Relaxed structures from a DFT study of interstitial H in amorphous In-Ti oxide (In:Ti = 5:1)

They can include metastable forms and reference structures, such as a clean host or a free molecule. Learned potentials proposed many of the starting structures, and made any amorphous part.

A periodic cell (HIn50O95Ti10, charge +1), relaxed in r2SCAN:
156
Lattice="12.6424 0 0 0 12.6424 0 0 0 12.6424" pbc="T T T"
O 10.031 8.798 0.15
O 6.347 2.996 0.217
In 0.341 0.3 0.313
O 5.952 12.524 0.353
In 11.832 9.78 0.462
O 11.203 5.926 0.573
Ti 0.38 6.449 0.581
O 8.426 1.257 0.666
O 0.95 10.921 0.662
O 4.967 7.764 0.765
O 8.298 10.865 0.839
O 0.737 4.526 0.866
In 5.983 10.351 0.915
In 3.909 0.145 0.998
O 8.392 5.685 1.082
Ti 6.662 6.614 1.071
In 11.733 3.203 1.239
In 8.271 3.48 1.176
In 9.88 12.44 1.268
O 0.088 8.102 1.379
O 3.843 10.559 1.465
O 2.145 6.464 1.631
O 11.629 1.1 1.848
O 3.26 3.785 1.759
O 1.898 0.467 1.854
In 3.315 8.282 1.897
O 7.143 8.399 1.908
In 9.124 9.312 2.071
In 7.035 0.556 2.189
In 5.249 3.282 2.18
O 10.864 10.693 2.25
Ti 1.928 4.774 2.433
O 5.885 5.53 2.38
O 10.101 3.579 2.485
In 10.16 5.798 2.451
O 4.944 1.051 2.624
In 1.924 11.028 2.567
O 7.235 2.666 2.844
O 6.277 11.125 2.958
O 10.288 7.834 3.058
O 8.992 0.23 3.198
O 0.495 3.375 3.221
O 12.35 5.78 3.172
O 1.881 8.986 3.354
In 0.043 7.832 3.497
In 0.674 1.27 3.589
O 4.428 8.034 3.76
In 9.976 2.029 3.894
In 6.293 9.139 3.854
O 8.802 5.697 3.971
O 0.608 11.814 4.03
O 8.466 9.722 4.148
O 2.229 5.008 4.167
O 3.221 11.262 4.226
O 4.989 3.433 4.274
In 11.473 10.855 4.291
In 4.955 12.326 4.287
In 5.63 5.912 4.522
Ti 0.209 4.686 4.718
In 8.921 7.679 4.73
O 2.413 1.486 4.832
O 6.798 0.465 4.878
O 11.62 1.383 4.888
In 8.301 11.676 4.905
O 6.869 7.522 4.971
O 11.928 8.993 5.014
In 6.772 2.606 5.058
In 3.32 9.243 5.095
In 3.189 3.37 5.306
O 8.807 2.697 5.439
O 11.254 4.276 5.462
O 0.575 6.582 5.493
O 5.325 10.143 5.564
O 10.192 11.593 5.705
O 6.862 4.685 5.836
In 9.034 4.798 5.768
In 2.271 12.308 5.876
O 4.082 5.357 5.961
O 1.254 3.968 6.299
O 9.791 6.844 6.411
O 4.493 12.506 6.431
O 2.204 10.286 6.567
In 2.246 6.099 6.692
In 11.784 7.654 6.659
In 11.164 0.414 6.765
O 7.697 10.996 6.945
O 0.512 12.602 6.872
O 3.226 7.982 7.042
Ti 5.845 11.035 7.118
O 6.502 2.353 7.299
O 3.927 3.122 7.418
In 11.43 3.663 7.496
In 5.529 4.634 7.482
O 5.709 6.748 7.616
O 10.21 1.922 7.744
O 10.684 9.122 7.738
O 9.294 4.415 7.862
O 11.727 5.716 7.964
In 4.849 1.266 8.078
Ti 1.971 9.357 8.122
In 8.309 2.56 8.184
O 5.824 9.535 8.248
In 8.715 9.615 8.18
O 0.635 8.033 8.27
Ti 4.758 7.99 8.294
In 2.058 3.284 8.351
O 2.73 0.948 8.616
O 0.134 2.344 8.563
O 1.968 5.397 8.648
In 9.755 6.38 8.633
O 5.539 12.011 8.742
In 0.725 0.004 8.886
O 8.188 7.735 8.89
O 11.231 12.136 8.94
O 1.009 10.572 9.118
O 3.356 9.394 9.314
O 6.245 4.723 9.438
In 0.261 6.256 9.62
In 11.601 9.428 9.551
O 9.603 10.305 10.036
O 11.028 7.321 10.146
O 5.002 7.472 10.067
In 4.98 10.551 10.13
In 6.967 6.578 10.221
O 5.27 1.82 10.27
O 8.218 2.686 10.304
O 11.638 4.172 10.315
O 1.801 2.892 10.418
Ti 12.471 2.592 10.478
O 9.075 5.344 10.523
Ti 10.227 12.476 10.464
O 8.468 12.638 10.529
O 10.837 1.692 10.581
In 3.174 0.978 10.652
Ti 9.749 3.596 10.781
O 1.117 0.088 10.955
In 5.445 3.841 11.144
O 0.043 9.421 11.254
In 1.837 10.47 11.294
O 3.597 11.61 11.316
O 3.615 4.826 11.508
O 6.334 10.019 11.527
In 7.039 1.135 11.584
O 0.955 6.55 11.553
In 8.406 9.719 11.635
In 4.049 6.823 11.788
O 7.883 7.662 11.792
In 9.812 6.813 11.928
H 1.836 8.035 11.921
O 6.082 5.774 12.121
O 2.659 8.52 12.148
O 11.008 11.954 12.148
O 0.253 2.334 12.342
In 2.28 3.514 12.392
O 3.465 1.805 12.488
O 9.959 3.496 12.508

A periodic cell (HIn50O95Ti10, charge +1), relaxed in HSE06:
156
Lattice="12.6424 0 0 0 12.6424 0 0 0 12.6424" pbc="T T T"
O 10.053 8.836 0.155
In 0.303 0.308 0.304
O 6.313 3.064 0.253
O 5.878 12.615 0.339
In 11.859 9.744 0.488
O 8.39 1.242 0.645
O 11.157 5.976 0.573
Ti 0.352 6.413 0.592
O 0.906 10.942 0.67
In 5.652 10.438 0.795
O 0.697 4.49 0.862
O 4.918 8.074 0.869
O 8.312 10.868 0.864
In 3.84 0.382 1.131
In 11.698 3.161 1.212
In 8.273 3.397 1.184
O 8.315 5.568 1.171
Ti 6.756 6.548 1.212
O 3.681 10.92 1.326
In 9.857 12.414 1.259
O 0.122 8.07 1.394
O 2.12 6.35 1.628
O 11.565 1.092 1.83
O 3.248 3.712 1.794
O 1.799 0.536 1.876
O 7.311 8.144 2.047
In 7.011 0.517 2.145
In 3.318 7.966 2.128
In 9.139 9.307 2.067
In 5.277 3.357 2.258
O 10.877 10.681 2.254
O 10.103 3.561 2.481
Ti 1.888 4.647 2.458
O 5.801 5.562 2.483
In 10.153 5.782 2.454
In 1.932 11.02 2.538
O 4.987 1.053 2.72
O 6.167 11 2.821
O 7.228 2.628 2.853
O 10.301 7.82 3.063
O 8.949 0.214 3.177
O 0.494 3.366 3.243
O 12.326 5.756 3.194
O 1.927 8.943 3.359
In 0.035 7.796 3.5
In 0.667 1.262 3.598
In 6.336 9.105 3.811
In 9.966 1.996 3.864
O 4.464 7.963 3.895
O 8.824 5.688 3.991
O 0.63 11.79 4.02
O 2.233 4.998 4.146
O 8.472 9.729 4.124
O 3.221 11.243 4.21
O 5.001 3.352 4.336
In 11.511 10.826 4.27
In 4.995 12.229 4.287
In 5.654 5.955 4.644
In 8.938 7.667 4.718
Ti 0.214 4.691 4.754
O 6.813 0.368 4.928
O 11.606 1.352 4.851
O 2.374 1.494 4.857
In 8.361 11.653 4.923
O 6.905 7.557 5.026
O 11.972 8.979 5.003
In 6.775 2.54 5.078
In 3.354 9.27 5.124
In 3.197 3.355 5.327
O 8.805 2.681 5.4
O 11.282 4.246 5.489
O 0.571 6.551 5.503
O 5.378 10.197 5.494
O 10.252 11.587 5.679
In 9.037 4.767 5.763
O 6.868 4.656 5.873
In 2.282 12.308 5.854
O 4.082 5.32 5.97
O 1.293 3.975 6.29
O 9.825 6.841 6.393
O 4.487 12.5 6.428
O 2.22 10.302 6.563
In 11.214 0.406 6.737
In 2.265 6.101 6.683
In 11.792 7.667 6.662
O 7.738 10.959 6.944
O 0.546 12.614 6.902
O 3.245 7.98 6.987
Ti 5.897 11.054 7.076
O 6.527 2.322 7.325
O 3.942 3.116 7.453
In 11.419 3.651 7.517
In 5.543 4.595 7.523
O 5.649 6.701 7.605
O 10.217 1.878 7.703
O 10.7 9.151 7.731
O 9.306 4.382 7.847
O 11.726 5.698 7.973
In 4.847 1.252 8.085
Ti 1.987 9.347 8.092
O 5.822 9.53 8.146
In 8.339 2.519 8.193
O 0.675 8.019 8.208
In 8.72 9.57 8.191
Ti 4.77 7.986 8.269
In 2.064 3.299 8.361
O 0.137 2.37 8.561
O 1.971 5.41 8.631
In 9.767 6.362 8.602
O 2.74 0.985 8.658
O 5.61 12.01 8.693
O 8.18 7.678 8.82
In 0.758 12.622 8.911
O 11.277 12.079 9.007
O 1.062 10.55 9.116
O 3.4 9.324 9.213
O 6.211 4.767 9.503
In 11.578 9.561 9.536
In 0.28 6.304 9.576
O 9.534 10.292 10.034
In 4.997 10.514 10.025
O 11.054 7.38 10.064
O 5.096 7.555 10.058
O 5.271 1.847 10.298
O 8.228 2.725 10.288
O 11.61 4.171 10.321
In 7.011 6.597 10.253
O 1.761 2.972 10.422
O 8.47 0.04 10.526
O 10.814 1.725 10.534
Ti 12.463 2.619 10.467
O 9.113 5.377 10.521
Ti 10.223 12.537 10.47
In 3.195 0.939 10.674
Ti 9.743 3.622 10.79
O 1.135 0.093 10.97
O 3.588 11.545 11.117
In 5.417 3.903 11.2
O 0.001 9.492 11.242
In 1.836 10.462 11.33
O 6.301 10.07 11.513
In 7.005 1.149 11.56
O 3.64 4.952 11.589
O 0.837 6.534 11.561
O 7.985 7.698 11.745
H 1.824 7.95 11.747
In 8.376 9.773 11.679
In 9.922 6.92 11.819
In 4.166 6.978 11.821
O 2.622 8.473 11.962
O 10.973 12.021 12.127
O 6.058 5.926 12.207
O 0.199 2.321 12.308
In 2.276 3.606 12.349
O 3.402 1.867 12.452
O 9.939 3.495 12.508

A periodic cell (HIn50O95Ti10, charge -1), relaxed in r2SCAN:
156
Lattice="12.6424 0 0 0 12.6424 0 0 0 12.6424" pbc="T T T"
O 6.353 2.953 0.242
O 9.945 8.778 0.159
In 0.313 0.326 0.304
In 11.747 9.803 0.402
O 5.953 12.596 0.411
O 11.282 5.94 0.544
Ti 0.442 6.523 0.491
O 0.903 10.95 0.645
O 8.431 1.281 0.745
O 4.839 7.369 0.676
O 0.733 4.589 0.869
Ti 6.521 6.611 0.91
O 8.278 10.896 0.862
In 3.902 0.211 1.024
In 6.013 10.476 0.991
O 8.506 5.709 1.062
In 8.274 3.546 1.183
In 11.737 3.254 1.25
O 0.025 8.133 1.316
In 9.851 12.442 1.308
O 3.864 10.673 1.486
O 2.059 6.505 1.663
O 1.87 0.487 1.847
O 11.62 1.117 1.84
O 3.244 3.825 1.784
In 3.306 8.332 1.778
O 6.984 8.528 1.834
In 9.048 9.305 2.079
In 5.258 3.316 2.168
O 10.825 10.674 2.249
In 7.032 0.624 2.287
O 5.962 5.445 2.343
O 10.113 3.584 2.512
Ti 1.896 4.8 2.452
In 10.17 5.804 2.451
In 1.895 11.046 2.554
O 4.915 1.106 2.663
O 7.272 2.717 2.883
O 10.232 7.837 3.04
O 6.29 11.187 3.054
O 0.497 3.408 3.223
O 8.994 0.203 3.254
O 12.278 5.798 3.259
O 1.82 9.008 3.286
In 12.636 7.86 3.442
In 0.674 1.299 3.564
O 4.387 8.118 3.612
In 9.949 2.017 3.883
In 6.245 9.141 3.86
O 8.82 5.652 3.997
O 0.563 11.835 4.013
O 2.214 5.054 4.185
O 8.431 9.69 4.159
O 3.196 11.275 4.208
O 5.014 3.467 4.274
In 11.421 10.866 4.281
In 4.926 12.351 4.337
In 5.706 5.812 4.457
In 8.9 7.646 4.746
O 6.781 0.537 4.815
O 2.393 1.482 4.845
Ti 0.204 4.726 4.792
O 11.628 1.409 4.859
O 6.833 7.486 4.919
O 11.852 8.987 4.978
In 3.252 9.213 5.027
In 8.213 11.642 4.975
In 6.797 2.637 5.09
In 3.2 3.375 5.295
O 8.847 2.664 5.495
O 0.547 6.588 5.546
O 11.311 4.226 5.603
O 5.229 10.061 5.592
O 10.158 11.636 5.702
In 9.11 4.77 5.804
O 6.913 4.691 5.883
O 4.132 5.362 5.911
In 2.226 12.267 5.856
O 1.321 3.974 6.301
O 9.797 6.775 6.398
O 1.936 10.2 6.414
O 4.413 12.462 6.454
In 2.311 6.129 6.639
In 11.188 0.46 6.699
In 11.734 7.704 6.664
O 3.207 8.017 6.882
O 7.512 10.891 6.858
O 0.477 12.504 6.906
Ti 5.638 10.857 7.237
O 6.509 2.338 7.291
O 3.939 3.132 7.407
In 5.511 4.692 7.477
In 11.436 3.647 7.681
O 5.562 6.799 7.714
O 10.444 9.032 7.732
O 10.226 1.805 7.862
O 9.341 4.34 7.911
O 11.762 5.745 8.02
Ti 2.084 9.385 8.034
In 4.852 1.257 8.066
In 8.311 2.497 8.185
In 8.422 9.461 8.217
In 2.06 3.316 8.334
O 0.505 8.262 8.266
O 3.996 10.064 8.284
Ti 4.704 8.119 8.407
O 0.19 2.261 8.533
O 6.248 9.425 8.494
O 2.745 0.952 8.616
O 1.993 5.452 8.6
In 9.809 6.311 8.718
O 5.745 12.115 8.727
O 8.173 7.493 8.909
In 0.787 12.481 8.902
O 11.366 11.785 9.116
H 2.875 8.148 9.218
O 1.615 10.591 9.319
O 6.207 4.702 9.421
In 11.401 9.437 9.518
In 0.356 6.457 9.566
O 9.412 10.195 10.023
In 5.038 10.745 10.125
O 11.57 3.948 10.178
In 6.846 6.577 10.217
O 11.044 7.303 10.229
O 4.93 7.592 10.19
O 5.251 1.812 10.296
O 8.229 2.613 10.3
O 1.814 2.983 10.404
Ti 12.541 2.402 10.483
Ti 10.253 12.379 10.528
In 3.134 1.03 10.65
O 10.876 1.51 10.633
O 9.126 5.264 10.589
O 8.492 12.553 10.68
Ti 9.775 3.539 10.793
O 0.943 0.436 10.88
In 5.449 3.809 11.146
O 12.58 9.545 11.165
O 3.522 11.652 11.29
O 3.663 4.839 11.539
O 1.184 6.478 11.473
In 1.884 10.265 11.454
In 7.081 1.144 11.634
In 3.571 6.894 11.623
O 6.241 10.081 11.6
In 8.297 9.697 11.671
O 7.764 7.644 11.834
In 9.718 6.757 12.011
O 6.292 5.577 12.084
O 10.987 11.882 12.221
O 0.271 2.398 12.377
In 2.264 3.578 12.389
O 2.716 8.63 12.368
O 3.421 1.843 12.496
O 9.995 3.432 12.526

A periodic cell (HIn50O95Ti10, charge -1), relaxed in HSE06:
156
Lattice="12.6424 0 0 0 12.6424 0 0 0 12.6424" pbc="T T T"
O 6.353 2.969 0.247
O 9.938 8.781 0.161
In 0.305 0.331 0.295
In 11.743 9.794 0.408
O 5.943 12.619 0.411
Ti 0.43 6.507 0.493
O 11.269 5.941 0.559
O 0.892 10.96 0.638
O 8.419 1.272 0.747
O 4.829 7.351 0.721
O 0.735 4.584 0.863
Ti 6.513 6.601 0.935
O 8.265 10.885 0.856
In 5.987 10.503 0.975
In 3.901 0.247 1.06
O 8.483 5.698 1.072
In 11.736 3.247 1.233
In 8.271 3.539 1.182
O 0.012 8.119 1.312
In 9.839 12.433 1.302
O 3.842 10.735 1.466
O 2.027 6.493 1.679
O 1.852 0.501 1.844
O 11.604 1.121 1.806
O 3.252 3.819 1.786
In 3.27 8.314 1.788
O 6.978 8.518 1.821
In 9.028 9.301 2.073
In 5.266 3.316 2.192
O 10.806 10.661 2.244
In 7.027 0.621 2.285
Ti 1.896 4.772 2.45
O 5.958 5.439 2.364
O 10.118 3.586 2.492
In 10.153 5.799 2.456
In 1.891 11.067 2.55
O 4.926 1.105 2.688
O 7.274 2.707 2.88
O 10.183 7.826 3.035
O 6.278 11.181 3.021
O 8.985 0.199 3.237
O 0.513 3.423 3.209
O 12.249 5.806 3.303
O 1.797 9.033 3.276
In 12.641 7.852 3.425
In 0.688 1.314 3.55
O 4.357 8.229 3.592
In 9.929 2.011 3.833
In 6.239 9.137 3.839
O 8.819 5.628 4.012
O 0.539 11.851 3.985
O 2.216 5.053 4.165
O 8.407 9.68 4.159
O 3.175 11.321 4.215
O 5.041 3.445 4.301
In 11.437 10.839 4.257
In 4.955 12.306 4.349
In 5.76 5.748 4.483
In 8.879 7.625 4.736
O 6.803 0.504 4.819
O 11.626 1.455 4.792
Ti 0.222 4.752 4.811
O 2.365 1.513 4.866
O 6.815 7.468 4.879
O 11.854 8.965 4.958
In 3.245 9.272 5.025
In 8.236 11.623 4.987
In 6.816 2.6 5.112
In 3.214 3.384 5.304
O 8.865 2.668 5.457
O 11.358 4.234 5.638
O 0.559 6.574 5.573
O 5.247 10.114 5.57
O 10.193 11.664 5.657
In 9.142 4.756 5.808
O 6.931 4.657 5.923
O 4.145 5.351 5.903
In 2.253 12.315 5.888
O 1.371 4.004 6.301
O 9.803 6.776 6.377
O 1.955 10.247 6.435
O 4.421 12.482 6.453
In 11.221 0.521 6.603
In 2.338 6.142 6.642
In 11.731 7.704 6.664
O 3.2 8.043 6.853
O 7.527 10.873 6.864
O 0.481 12.543 6.922
Ti 5.664 10.843 7.243
O 6.549 2.287 7.306
O 3.958 3.134 7.433
In 5.514 4.689 7.493
In 11.445 3.667 7.709
O 5.502 6.784 7.719
O 10.254 1.799 7.822
O 10.443 9.009 7.751
O 9.357 4.331 7.906
O 11.752 5.761 8.049
Ti 2.09 9.389 8.025
In 4.863 1.248 8.077
In 8.347 2.481 8.188
O 0.521 8.268 8.245
In 8.416 9.421 8.22
In 2.075 3.352 8.342
O 4.005 10.051 8.285
Ti 4.691 8.117 8.403
O 6.242 9.395 8.444
O 0.212 2.313 8.531
O 2.762 0.933 8.626
O 1.989 5.478 8.596
In 9.81 6.305 8.736
O 5.744 12.089 8.716
O 8.149 7.445 8.876
In 0.777 12.435 8.911
H 2.884 8.14 9.183
O 11.379 11.731 9.2
O 1.621 10.565 9.325
O 6.181 4.719 9.444
In 11.36 9.44 9.548
In 0.363 6.497 9.56
O 9.354 10.147 10.016
In 5.017 10.744 10.119
O 11.567 3.922 10.189
In 6.833 6.585 10.226
O 11.034 7.314 10.232
O 4.925 7.608 10.188
O 5.264 1.81 10.317
O 8.26 2.614 10.286
O 1.822 2.992 10.401
Ti 12.565 2.394 10.47
In 3.13 1.014 10.646
O 10.893 1.511 10.623
O 9.158 5.256 10.602
Ti 10.27 12.406 10.55
O 8.517 12.564 10.695
Ti 9.789 3.537 10.804
O 0.922 0.465 10.857
In 5.447 3.813 11.16
O 12.571 9.544 11.174
O 3.492 11.628 11.245
O 1.139 6.489 11.484
In 1.877 10.238 11.467
In 7.09 1.143 11.637
O 3.661 4.841 11.554
O 6.226 10.098 11.594
In 3.621 6.89 11.652
In 8.278 9.688 11.683
O 7.775 7.638 11.817
In 9.721 6.761 12.016
O 6.267 5.604 12.1
O 10.98 11.89 12.23
O 0.271 2.4 12.363
In 2.264 3.571 12.384
O 2.733 8.614 12.374
O 3.388 1.82 12.486
O 9.986 3.42 12.527

A periodic cell (HIn50O95Ti10, charge +1), relaxed in r2SCAN:
156
Lattice="12.6424 0 0 0 12.6424 0 0 0 12.6424" pbc="T T T"
O 9.994 8.775 0.139
In 0.36 0.298 0.247
O 6.35 2.949 0.235
O 5.953 12.597 0.369
O 11.303 5.993 0.532
Ti 0.456 6.525 0.501
In 11.797 9.792 0.457
H 3.599 10.197 0.556
O 0.959 10.926 0.6
O 8.462 1.285 0.678
O 4.876 7.351 0.733
O 0.723 4.579 0.844
O 8.357 10.896 0.784
Ti 6.578 6.585 0.92
In 6.194 10.495 0.923
In 3.928 0.32 1.017
O 8.526 5.728 1.066
In 11.749 3.218 1.226
In 8.285 3.552 1.156
In 9.909 12.461 1.26
O 0.112 8.132 1.376
O 3.938 10.649 1.37
O 2.091 6.422 1.651
O 1.922 0.437 1.826
O 11.677 1.091 1.811
O 3.243 3.745 1.777
O 7.037 8.549 1.816
In 3.327 8.099 1.933
In 9.105 9.308 2.051
In 7.064 0.657 2.222
In 5.286 3.367 2.175
O 10.858 10.69 2.255
Ti 1.892 4.707 2.439
O 5.986 5.461 2.371
In 10.204 5.808 2.443
O 10.127 3.584 2.477
In 1.869 11.006 2.539
O 4.961 1.121 2.652
O 7.288 2.72 2.859
O 10.285 7.856 3.045
O 6.278 11.186 2.978
O 9.007 0.23 3.194
O 0.491 3.371 3.208
O 12.301 5.78 3.24
O 1.902 8.98 3.34
In 0.032 7.838 3.482
In 0.651 1.262 3.559
O 4.432 8.034 3.746
In 6.291 9.149 3.821
In 9.958 2.049 3.881
O 8.859 5.689 3.989
O 0.595 11.801 4.006
O 8.456 9.723 4.13
O 2.228 5.018 4.156
O 3.231 11.257 4.151
O 5.017 3.461 4.278
In 11.447 10.863 4.311
In 4.949 12.368 4.291
In 5.69 5.871 4.488
In 8.931 7.674 4.724
O 2.406 1.48 4.798
Ti 0.205 4.696 4.755
O 6.809 0.499 4.851
O 11.595 1.346 4.852
O 6.875 7.52 4.918
In 8.275 11.676 4.895
O 11.942 8.996 5.015
In 6.797 2.628 5.073
In 3.324 9.254 5.086
In 3.204 3.371 5.279
O 8.832 2.701 5.455
O 11.29 4.247 5.542
O 0.587 6.583 5.506
O 5.309 10.121 5.546
O 10.154 11.588 5.725
In 9.075 4.798 5.788
In 2.251 12.301 5.831
O 6.895 4.695 5.855
O 4.115 5.385 5.939
O 1.308 3.972 6.284
O 9.779 6.856 6.429
O 4.487 12.493 6.408
O 2.258 10.303 6.599
In 2.274 6.096 6.67
In 11.78 7.639 6.657
In 11.121 0.445 6.76
O 0.457 12.511 6.8
O 7.64 10.946 6.94
O 3.214 7.991 7.08
Ti 5.792 10.998 7.125
O 6.503 2.337 7.288
O 3.93 3.121 7.385
In 5.522 4.641 7.466
In 11.404 3.666 7.61
O 5.722 6.758 7.673
O 10.683 9.103 7.738
O 10.174 1.925 7.791
O 9.288 4.431 7.886
O 11.733 5.735 7.975
In 4.843 1.268 8.07
Ti 1.95 9.348 8.141
In 8.273 2.596 8.229
In 8.72 9.608 8.16
In 2.049 3.292 8.304
O 0.62 8.053 8.271
O 5.686 9.528 8.288
Ti 4.703 7.939 8.362
O 0.154 2.289 8.518
O 2.722 0.933 8.56
O 1.99 5.417 8.627
In 9.757 6.388 8.671
O 5.494 12.002 8.733
In 0.71 12.599 8.803
O 8.182 7.749 8.938
O 11.195 12.121 8.905
O 1.005 10.56 9.18
O 6.264 4.666 9.405
O 3.255 9.294 9.461
In 0.279 6.232 9.64
In 11.571 9.379 9.566
O 9.595 10.278 10.022
O 4.909 7.354 10.123
O 11.659 4.072 10.231
In 6.915 6.539 10.207
O 11.047 7.276 10.187
In 4.903 10.592 10.154
O 5.256 1.805 10.257
O 8.238 2.681 10.337
O 1.829 2.987 10.373
Ti 12.544 2.454 10.48
O 9.102 5.322 10.526
Ti 10.239 12.465 10.454
O 8.477 12.616 10.539
In 3.097 1.004 10.604
O 10.841 1.65 10.626
O 0.903 0.461 10.805
Ti 9.809 3.58 10.78
In 5.447 3.814 11.137
O 12.631 9.315 11.272
In 1.861 10.155 11.295
O 3.417 11.615 11.263
O 1.242 6.536 11.49
O 6.306 10.074 11.519
In 7.083 1.158 11.587
O 3.69 4.86 11.581
In 8.385 9.673 11.587
In 3.598 6.924 11.691
O 7.796 7.65 11.802
In 9.742 6.755 11.992
O 6.333 5.57 12.101
O 11.032 11.91 12.145
O 3.425 1.855 12.42
O 0.303 2.382 12.363
In 2.272 3.591 12.354
O 10.009 3.523 12.51
O 2.874 8.754 12.489

A periodic cell (HIn50O95Ti10, charge +1), relaxed in HSE06:
156
Lattice="12.6424 0 0 0 12.6424 0 0 0 12.6424" pbc="T T T"
O 9.994 8.778 0.137
In 0.352 0.301 0.249
O 6.353 2.971 0.242
O 5.944 12.624 0.377
O 11.29 5.983 0.543
Ti 0.444 6.5 0.505
In 11.797 9.783 0.455
H 3.59 10.264 0.541
O 0.947 10.932 0.6
O 8.451 1.278 0.682
O 4.859 7.329 0.77
O 8.352 10.885 0.776
O 0.728 4.566 0.851
Ti 6.562 6.576 0.949
In 6.191 10.526 0.904
In 3.927 0.354 1.063
O 8.504 5.719 1.077
In 11.747 3.206 1.225
In 8.285 3.546 1.164
O 3.927 10.707 1.348
In 9.901 12.456 1.254
O 0.09 8.112 1.359
O 2.056 6.416 1.677
O 1.909 0.445 1.834
O 11.665 1.089 1.8
O 3.254 3.75 1.781
O 7.029 8.547 1.795
In 3.288 8.1 1.924
In 9.091 9.298 2.041
In 7.062 0.662 2.219
In 5.293 3.369 2.199
O 10.84 10.677 2.244
Ti 1.894 4.688 2.442
O 5.979 5.457 2.392
In 10.187 5.799 2.446
O 10.132 3.574 2.475
In 1.853 11.03 2.54
O 4.973 1.115 2.685
O 7.28 2.713 2.857
O 10.239 7.841 3.037
O 6.278 11.185 2.952
O 8.996 0.228 3.184
O 0.5 3.379 3.21
O 12.277 5.783 3.277
O 1.873 9.007 3.316
In 0.031 7.83 3.458
In 0.653 1.271 3.574
O 4.4 8.138 3.712
In 6.282 9.144 3.794
In 9.961 2.032 3.864
O 8.864 5.667 4.004
O 0.567 11.809 3.989
O 2.227 5.006 4.145
O 8.434 9.708 4.124
O 3.215 11.297 4.151
O 5.038 3.444 4.304
In 11.452 10.832 4.285
In 4.979 12.328 4.304
In 5.732 5.811 4.513
In 8.91 7.651 4.716
O 11.596 1.361 4.84
O 2.387 1.5 4.822
Ti 0.221 4.714 4.769
O 6.826 0.469 4.875
O 6.855 7.501 4.868
In 8.289 11.654 4.889
O 11.933 8.969 4.988
In 6.809 2.597 5.096
In 3.317 9.303 5.064
In 3.216 3.373 5.293
O 8.839 2.704 5.422
O 0.596 6.568 5.529
O 5.324 10.167 5.52
O 11.332 4.246 5.567
O 10.176 11.598 5.683
In 9.101 4.779 5.792
O 6.912 4.668 5.892
O 4.127 5.374 5.931
In 2.281 12.327 5.854
O 1.351 3.99 6.291
O 9.784 6.851 6.413
O 4.495 12.503 6.415
In 11.774 7.632 6.65
O 2.265 10.311 6.589
In 11.149 0.437 6.73
In 2.294 6.093 6.67
O 0.486 12.547 6.816
O 7.643 10.904 6.946
O 3.2 7.994 7.078
Ti 5.806 10.995 7.121
O 6.535 2.306 7.309
O 3.95 3.127 7.412
In 5.53 4.64 7.485
In 11.418 3.662 7.622
O 10.198 1.911 7.748
O 5.665 6.753 7.678
O 10.679 9.099 7.73
O 9.307 4.41 7.878
O 11.727 5.733 7.995
In 4.859 1.267 8.091
Ti 1.946 9.352 8.126
In 8.311 2.57 8.227
In 8.717 9.567 8.161
In 2.066 3.314 8.322
O 0.612 8.072 8.26
O 5.652 9.525 8.253
Ti 4.675 7.941 8.362
O 0.174 2.321 8.53
O 2.743 0.943 8.585
O 1.985 5.434 8.627
In 9.762 6.363 8.681
O 5.512 11.992 8.721
In 0.712 12.596 8.816
O 8.172 7.699 8.892
O 11.207 12.117 8.927
O 1.033 10.566 9.161
O 6.242 4.696 9.428
O 3.248 9.276 9.434
In 0.285 6.264 9.63
In 11.547 9.381 9.557
O 9.564 10.252 10.006
O 4.913 7.378 10.127
In 4.9 10.583 10.132
In 6.907 6.557 10.213
O 11.045 7.288 10.179
O 5.27 1.812 10.283
O 8.264 2.685 10.32
O 11.655 4.051 10.251
O 1.827 2.999 10.384
Ti 12.557 2.456 10.482
O 9.137 5.311 10.537
Ti 10.254 12.491 10.461
In 3.096 0.987 10.616
O 10.85 1.658 10.616
O 8.505 12.634 10.557
O 0.896 0.481 10.803
Ti 9.822 3.573 10.797
In 5.454 3.828 11.152
O 3.399 11.585 11.204
O 12.611 9.376 11.252
In 1.86 10.135 11.292
O 1.195 6.535 11.503
O 6.304 10.098 11.509
In 7.091 1.167 11.589
O 3.689 4.859 11.592
In 8.384 9.676 11.591
In 3.641 6.918 11.707
O 7.824 7.656 11.768
In 9.749 6.758 11.991
O 6.318 5.605 12.118
O 11.021 11.931 12.145
O 3.392 1.83 12.426
O 0.295 2.38 12.362
In 2.276 3.584 12.356
O 9.999 3.505 12.518
O 2.873 8.733 12.481
